First-principles data

[DFT (PBE)] InGa5P6 in Cm: frequency of the lowest Γ-point optical mode (negative values denote imaginary frequencies) = 58.32 cm-1
[Stillinger-Weber (force field)] tungsten(IV) sulfide, two-dimensional structure, uniaxially strained in-plane by +3.2%, normal to a shortest lattice vector, remaining dimensions unchanged: frequency of the lowest Γ-point optical mode (negative values denote imaginary frequencies) = 274.7 cm-1
[DFT (PBEsol)] WCo₂ in Fd-3m, no. 227: frequency of the lowest Γ-point optical mode (negative values denote imaginary frequencies) = -78.55 cm-1
[DFT (PBE)] cubic strontium zirconium trioxide in Pm-3m, no. 221, at 5 GPa (remark: doubtful): frequency of the lowest Γ-point optical mode (negative values denote imaginary frequencies) = -67.67 cm-1
[DFT (PBEsol)] t-tellurium, +1.5% (10-10) biaxial strain, out-of-plane dimension fixed: frequency of the lowest Γ-point optical mode (negative values denote imaginary frequencies) = 76.57 cm-1
[MACE-MPA-0 (machine-learned potential)] ordered W₀.₇₅Mo₀.₂₅C in Amm2, no. 38: frequency of the lowest Γ-point optical mode (negative values denote imaginary frequencies) = 140.9 cm-1
[MACE-MPA-0 (machine-learned potential)] NbW₃Si₈ in Cmmm, no. 65: frequency of the lowest Γ-point optical mode (negative values denote imaginary frequencies) = 113.1 cm-1
[vdW-DF-C09] InBNSb in P3m1: frequency of the lowest Γ-point optical mode (negative values denote imaginary frequencies) = 61.55 cm-1
[DFT (PBE)] KNbO3 in Pm-3m, -2.25% biaxial strain in the (110) plane: frequency of the lowest Γ-point optical mode (negative values denote imaginary frequencies) = -224.7 cm-1
[DFT (PBEsol)] Mg2HfZrO6 in P4/mmm: frequency of the lowest Γ-point optical mode (negative values denote imaginary frequencies) = -255.9 cm-1
[DFT (PBEsol)] CuAu-ordered GaAs₀.₅Sb₀.₅ in P-4m2, no. 115, ε_biax = +3% in the (001) plane: frequency of the lowest Γ-point optical mode (negative values denote imaginary frequencies) = 60.36 cm-1
[PBE+D3(BJ)] cadmium dichloride in P-4m2, no. 115: frequency of the lowest Γ-point optical mode (negative values denote imaginary frequencies) = 48.19 cm-1, average electronic part of the relative permittivity = 3.195, directionally averaged long-wavelength refractive index = 1.788, birefringence Δn (n_e − n_o) = -0.065 [experimental value: CdCl2 (R-3m): refractive index = 1.714 (at 589 nm, least principal value)]
[SevenNet-0 (machine-learned potential)] HfNbCo₂Si₂ in Pmc2₁, no. 26: frequency of the lowest Γ-point optical mode (negative values denote imaginary frequencies) = 89.89 cm-1
[SevenNet-l3i5 (machine-learned potential)] rhombohedral tetraaluminium tricarbide, ε_biax = +2.4% in the (11-20) plane: frequency of the lowest Γ-point optical mode (negative values denote imaginary frequencies) = 168.0 cm-1
[DFT (PBE)] delafossite copper indium oxide, ε_biax = +1.5% in the (0001) plane: frequency of the lowest Γ-point optical mode (negative values denote imaginary frequencies) = 121.5 cm-1
[PBE+D3] gallium monoarsenide, ε_biax = -1% in the (110) plane: frequency of the lowest Γ-point optical mode (negative values denote imaginary frequencies) = 266.7 cm-1